compound; space group; case; experiment; theory; remark; result
BaGa4Se7; Pc; point defect S_Se (site 7 of 7), 1 in 14; -; PBEsol; doubtful; substitution energy -0.2 eV
CuInSe2; P3m1; (11-20) surface, 4.1 Å film; CuInSe2 (chalcopyrite, I-42d): electron affinity 4.58 eV (300 K); PBEsol; -; electron affinity 4.0 eV
Cs3SnPb2I9; P-3m1; -; -; r2SCAN; -; me* 0.16 m_0
WN; P6_3mc; -; -; r2SCAN; -; DOS within ~0.4 eV of EF 0.653 states/eV per atom
ordered Sn0.1Si0.9; R3m; point defect Al_Sn, 1 in 4; -; PBEsol; doubtful: the moment doesn't fit the electron count, so bands are partly filled on this k-mesh; "total magnetization of the cell 0.555 μB; highest spin moment of any atom 0.038 μB"
ilmenite KSbO3; -; point defect Mo_Sb, 1 in 8; -; PBE; -; "length of lattice vector a 5.493 Å; c lattice constant 18.46 Å; mean distance between the dopant and its 6 nearest neighbours 1.982 Å; change in average atomic volume -0.196 %"
SnPb5C2Ge4; C2; -; -; PBEsol+D3; doubtful: it includes the strain energy of another functional's geometry; formation energy referenced to the I-4m2 phases of Sn3CGe2 and Pb3CGe2 -1.683 meV atom⁻¹
MgCdZn2O4; Amm2; -; -; LDA; -; average volume per atom 13 Å³ per atom
KCaCO3F; P-6m2; (11-20) surface, 12.9 Å film; -; PBE; -; electron affinity 1.8 eV
Cd3HgTe4; P-43m; Se substituting for Te, 1 in 16; -; MACE-MPA-0 (machine-learned potential); -; substitution energy -0.2 eV
InGaSSe; -; Zn substituting for Ga in a sheet, 1 in 9; -; PBE; -; "total magnetization of the cell 1 μB; highest spin moment of any atom 0.097 μB"
K2PdCl6; Fm-3m; (111) surface, 23.0 Å film; -; PBE; -; ionization potential 6.8 eV